formula; symmetry; functional; energy of mixing from CsAlC2O6 and CsGaC2O6 in the R-3 structure [meV/atom]
GaAlCs2C4O12; P-1; r²SCAN; 0.899